PBEsol on HSE06 geometries run on bixbyite In₂O₃ in Ia3̄, Mg_In–Al_In, charge 0, spin 1/2, on the In site with 6 O at a mean 2.18 Å and the In site with 6 O at a mean 2.19 Å, about C1 symmetry, nucleus: In with 6 O at 2.10 to 2.28 Å, 4.67 Å from the atom with the most spin (remark: a lower, rearranged state exists; the isotropic part lacks core polarization) finished: Fermi contact hyperfine parameter a of ¹¹⁵In = -60.1 MHz, anisotropic ¹¹⁵In hyperfine interaction constant b (A∥ = a + 2b) = 3.80 MHz
DD-PBE0 on HSE06 geometries run on monoclinic HfO₂, Sc_Hf–In_Hf, charge -1, spin 1/2, about C1 symmetry, nucleus: In with 7 O at 2.10 to 2.40 Å, part of the defect, 2.4 Å from the atom with the most spin (remark: a lower, rearranged state exists; the isotropic part lacks core polarization) finished: Fermi contact hyperfine parameter a of ¹¹⁵In = -143 MHz, anisotropic ¹¹⁵In hyperfine interaction constant b (A∥ = a + 2b) = 4.12 MHz
r2SCAN on HSE06 geometries run on zinc-blende InP in F-43m, Fe on In's site, charge -1, spin 2, about D2d symmetry, nucleus: In with 4 P at 2.54 to 2.57 Å, 4.12 Å from the atom with the most spin, mean of 4 alike (remark: the isotropic part lacks core polarization; in a test radical the isotropic part was over 25% off the all-electron value) finished: Fermi contact hyperfine parameter a of ¹¹⁵In = 29.6 MHz, anisotropic ¹¹⁵In hyperfine interaction constant b (A∥ = a + 2b) = 1.65 MHz
DD-PBE0 on HSE06 geometries run on monoclinic InGaZnO₄ in P2/m, Li_Zn–Li_Zn, Ga and Zn ordered in rows, charge -1, spin 1/2, about Cs symmetry, nucleus: In with 6 O at 2.14 to 2.26 Å, 3.06 Å from the atom with the most spin (remark: the isotropic part lacks core polarization) finished: Fermi contact hyperfine parameter a of ¹¹⁵In = -18.3 MHz, anisotropic ¹¹⁵In hyperfine interaction constant b (A∥ = a + 2b) = -0.54 MHz